DFT results

Sr3Co(CN)3 in P63/m by r²SCAN+rVV10 => energy of formation -0.8 eV per atom
Ti2Co3Pt3 in Pmmm by r²SCAN => energy of formation -0.6 eV per atom